Computed values

In3PAs2 (C2221) was studied in GFN1-xTB (tight binding), where its ΔE relative to the I-4m2 configuration equals -2.951 meV per atom.